Simulation summary

formula  space group  system  method  ΔH_f [eV per atom]  measured
ordered Sr0.5Ca0.5Be2Si2  P2/m, No. 10  spin polarisation off  r2SCAN  -0.23  -
lithium iridium thallium hydride Li2IrTlH6  R-3, No. 148  -  r2SCAN+rVV10  -0.31  -
B2 C1 Th1  R-3m, No. 166  -  r2SCAN+rVV10  -0.61  -
SnS2  Fd-3m  -  r2SCAN+rVV10  -0.52  SnS2 (P-3m1): formation enthalpy = -153.6 kJ/mol (298 K)
La-Sc-Al compound La5ScAl2  Amm2, No. 38  -  PBEsol  -0.18  -
barium mercury arsenide Ba2HgAs2  Ibam, No. 72  -  r2SCAN+rVV10  -1.04  -
tungsten beryllium boride WBe2B2  P-3m1, No. 164  -  r2SCAN  -0.13  -
delafossite LuAgO2  -  -  r2SCAN+rVV10  -2.50  -